K3NaAu8 (P3m1) was studied in PET-MAD-S 1.6 (machine-learned potential), where its E<sub>form</sub> equals -0.33 eV atom⁻¹.

Within DFT (PBEsol), the (110) surface of B2 HfRu (Pm-3m) (11.3 Å film) is found to have a mean nearest-neighbour (NN) spacing of 2.718 angstrom, a distance between the top and bottom atomic planes of the slab of 9.085 angstrom and a shortest interatomic distance of 2.633 angstrom.

Within DFT (PBE), the Al<sub>2</sub>B<sub>3</sub>N<sub>5</sub> (100) surface (C2) (film 6.3 angstroms in thickness) is found to have a calculated band-gap energy of 3.29 eV.

The (010) face of FeNi<sub>3</sub>B<sub>4</sub> (iron nickel boride) (Amm2) (film 5.7 angstroms in thickness) was studied in r2SCAN meta-GGA (remark: doubtful: it includes the strain energy of another functional's geometry), where its specific surface energy equals 2.70 J/m².

Within DFT (PBE), the Zr<sub>4</sub>CAs<sub>4</sub> (100) surface (I4/mmm) (film 9.3 angstroms in thickness) is found to have a calculated band-gap energy of 0.26 eV.

Pt substituting for Ni (next to 2 Co, 9 Fe and 3 Ni) in CoNi2Fe3 (P3m1) (25% Pt) was studied in DFT-LDA, where its density of states within about 0.4 eV of the Fermi energy equals 0.955 states/eV per atom, its spin polarization P close to the Fermi level equals -41.07 %, its net μ<sub>spin</sub> per cell equals 21.07 μ_B and its maximum spin magnetic moment on a single atom equals 2.619 μ_B.

Within r2SCAN meta-GGA, the ordered Sn<sub>0.25</sub>Si<sub>0.25</sub>Ge<sub>0.5</sub> (110) surface (I-42d) (d<sub>slab</sub> = 4.2 Å, hydrogen termination) is found to have a γ (relative to bulk and molecular H<sub>2</sub>) of 0.318 J/m².

Within PBE0, Sn substituting for As (Sn<sub>As</sub>) in CaAs<sub>2</sub>O<sub>6</sub> (P-31m) (1 out of 6) is found to have a calculated largest energy gap near the Fermi level of 4.964 eV, a calculated E<sub>gap</sub> (HOMO-LUMO) of 0.000 eV, a net μ<sub>spin</sub> per cell of 1 μ_B and a maximum spin magnetic moment on a single atom of 0.083 μ_B.

the Ga<sub>3</sub>AsSb<sub>2</sub> (010) surface (Imm2) (film 6.3 angstroms in thickness) was studied in DFT (PBEsol), where its specific surface energy equals 0.62 J/m².

Within DFT (PBE), the (11-20) surface of CoAg (P-6m2) (6.8 Å film) is found to have a magnetic moment of 0.87 μB/atom.

Within PET-MAD-S 1.6 (machine-learned potential), a neutral Si vacancy (V<sub>Si</sub>) (6-fold site) in Pt<sub>2</sub>Si<sub>3</sub> (platinum silicide) (P6<sub>3</sub>/mmc) (Si-rich limit, 30-atom supercell) is found to have a defect formation energy of 0.71 eV.

Within DFT (PBEsol), a neutral In vacancy (V<sub>In</sub>) (site 1 of 3) in ordered In<sub>0.5</sub>Al<sub>0.5</sub>N (Cm) (supercell size: 36 atoms) is found to have a net μ<sub>spin</sub> per cell of 3.001 μ_B.

Within HSE06 hybrid DFT, the (100) surface of YSc4N5 (C2/m) (14.1 Å film) is found to have a valence band maximum below the vacuum level of 4.28 eV.

Within DFT (PBEsol), the (010) face of PdNiSi<sub>2</sub> (palladium nickel silicide) (Pmn2<sub>1</sub>) (film 10.7 angstroms in thickness) is found to have a vacuum work function of 4.81 eV.

Within DFT (PBEsol), the (110) surface of rock-salt ScBi (Fm-3m) (10.5 Å film) is found to have a specific surface energy of 1.05 J/m².

Within HSE06 hybrid DFT, Zn substituting for Al (Zn<sub>Al</sub>) (site 1 of 4) in ordered AlSe<sub>0.75</sub>S<sub>0.25</sub> (P3m1) (1 out of 16) is found to have a calculated largest energy gap near the Fermi level of 1.380 eV, a calculated E<sub>gap</sub> (HOMO-LUMO) of 0.000 eV, a net μ<sub>spin</sub> per cell of 0.969 μ_B and a maximum spin magnetic moment on a single atom of 0.081 μ_B.